IrSnSb (#10) / r2SCAN / net magnetization 0.00 μB/atom